First-principles data

atomic F on the Ni-terminated δ-Ni2Si(100) surface, axes b < a < c, the most weakly bound atom of an adsorbed layer of 5.7 F atoms/nm² (3 per cell), with the others left on the surface, most stable site; rev-vdW-DF2; maximal host-lattice displacement u_max produced jointly by all F atoms in the cell: 0.82 angstrom; energy cost of the host-lattice distortion caused by all F atoms in the cell together: 0.72 eV
subsurface interstitial H under the ferromagnetic Ni(111) surface, the most weakly bound atom of an adsorbed layer of 14.7 H atoms/nm² (7 per cell), with the others left on the surface, most stable site up to 2.15 Å deep; rev-vdW-DF2; maximal host-lattice displacement u_max produced jointly by all H atoms in the cell: 0.11 angstrom; energy cost of the host-lattice distortion caused by all H atoms in the cell together: 0.17 eV
subsurface O interstitial at the Si-terminated IrSi(011) surface, b < a < c, O adlayer at 10.2 nm⁻² (8/cell), most weakly held adatom, most stable subsurface site (≤ 2.15 Å), coadsorbed atoms left on the surface; rev-vdW-DF2 (remark: the layer reconstructs the surface, and other reconstructions may be lower; a whole plane shifted sideways, so it may depend on the slab's size); maximal host-lattice displacement u_max produced jointly by all O atoms in the cell: 3.47 angstrom; energy cost of the host-lattice distortion caused by all O atoms in the cell together: 11.06 eV
subsurface N_i in Cu(100), most favorable subsurface site in the top 2.15 Å for the most weakly adsorbed atom at a coverage of 5.1 N atoms per nm² (3 per supercell), the rest left on the surface; rev-vdW-DF2; maximal host-lattice displacement u_max produced jointly by all N atoms in the cell: 1.19 angstrom; energy cost of the host-lattice distortion caused by all N atoms in the cell together: 1.60 eV
atomic F on the Mo/Si-terminated tetragonal MoSi2(110) surface, 3 F adatoms per cell (5.6 nm⁻²), the most weakly bound one in its preferred site while the rest remain adsorbed; rev-vdW-DF2; maximal host-lattice displacement u_max produced jointly by all F atoms in the cell: 0.26 angstrom; energy cost of the host-lattice distortion caused by all F atoms in the cell together: 0.44 eV
atomic B adsorbate on the W(100) slab, B at 1.2 at./nm², strongest binding site; rev-vdW-DF2; largest host-lattice atomic displacement u_max: 0.37 angstrom; elastic strain energy stored in the host lattice: 0.62 eV
F/PtSi(011) (Si-terminated surface), axes b < a < c, the most weakly bound atom of an adsorbed layer of 5.1 F atoms/nm² (4 per cell), with the others left on the surface, most stable site; rev-vdW-DF2; maximal host-lattice displacement u_max produced jointly by all F atoms in the cell: 0.07 angstrom; energy cost of the host-lattice distortion caused by all F atoms in the cell together: 0.13 eV
atomic Si adsorbate on the Ru(10-11) slab, Si at 1.5 at./nm², strongest binding site; rev-vdW-DF2; largest host-lattice atomic displacement u_max: 0.08 angstrom; elastic strain energy stored in the host lattice: 0.14 eV
first-order saddle point for H diffusion into the ferromagnetic Co(0001) surface, adsorbed H at 14.7 nm⁻² (7/cell), least-bound atom only, rest left on the surface, connecting its best site in the top 2.15 Å with its best site 2.15–4.3 Å into the slab; rev-vdW-DF2; maximal host-lattice displacement u_max produced jointly by all H atoms in the cell: 0.27 angstrom; energy cost of the host-lattice distortion caused by all H atoms in the cell together: 0.42 eV
F in-diffusion saddle point at the (110)-oriented Nb surface, 1.6 F/nm², most stable subsurface site at depth ≤ 2.15 Å ↔ most stable site at depth 2.15–4.3 Å; rev-vdW-DF2; largest host-lattice atomic displacement u_max: 0.43 angstrom; elastic strain energy stored in the host lattice: 1.48 eV
subsurface O interstitial at the Si-terminated ZrSi2(021) surface, axes c < a < b, the most weakly bound atom of an adsorbed layer of 9.8 O atoms/nm² (6 per cell), with the others left on the surface, most stable site 2.58 to 5.16 Å deep; rev-vdW-DF2; maximal host-lattice displacement u_max produced jointly by all O atoms in the cell: 1.13 angstrom; energy cost of the host-lattice distortion caused by all O atoms in the cell together: 3.02 eV
atomic B on the Ni/Si-terminated NiSi(010) surface, axes b < a < c, 1.7 B atoms/nm², most stable site; rev-vdW-DF2; largest host-lattice atomic displacement u_max: 0.26 angstrom; elastic strain energy stored in the host lattice: 0.22 eV